{"formula": "bare TiN(100)", "case": "one impact of a neutral 25 eV Ar atom, incident along the normal, aimed at a point 0.1 Å from the highest atom, which is N, on a line that passes 0.10 Å from N at the top and 0.10 Å from Ti 2.2 Å below the top, slab at 0 K, depths below the host's highest atom, negative above it", "xc": "r2SCAN molecular dynamics", "remark": "one trajectory, not a mean", "kinetic energy of the slab (at 54.3 fs) [eV]": 5.77, "kinetic energy of the slab (at 70.4 fs) [eV]": 6.65, "kinetic energy of the slab (at 83.9 fs) [eV]": 6.59, "kinetic energy of the slab (at 97.6 fs) [eV]": 7.34, "kinetic energy of the slab (at 124 fs) [eV]": 11.83, "kinetic energy of the slab (at 138.6 fs) [eV]": 8.13}
{"formula": "Si(100)-(2×1), with one Cl on each dimer atom", "case": "one impact of a neutral 5 eV F atom, incident along the normal, on a line that passes 1.91 Å from Si 1.2 Å below the top and 0.14 Å from Si 2.5 Å below the top, slab at 0 K, depths below the host's highest atom, negative above it", "xc": "r2SCAN molecular dynamics", "remark": "the total energy wasn't well conserved; one trajectory, not a mean", "kinetic energy of the slab (at 50.4 fs) [eV]": 0.10, "kinetic energy of the slab (at 57.8 fs) [eV]": 0.10, "kinetic energy of the slab (at 68.1 fs) [eV]": 2.12, "kinetic energy of the slab (at 137.7 fs) [eV]": 1.89, "kinetic energy of the slab (at 179.2 fs) [eV]": 3.52, "kinetic energy of the slab (at 262.7 fs) [eV]": 3.76}